First-principles data

When ScAl2B2N5 in Imm2 (on the lattice of GaAl2B2N5) is calculated with DFT-HSE06 (remark: without LO-TO splitting), the ω_max(Γ) is 1013 1/cm.

We ran DFT-r2SCAN on Al3TiRh4 in #123 (on the lattice of Mg3TiRh4) (remark: without LO-TO splitting) and found that its ω_max(Γ) is 334 1/cm.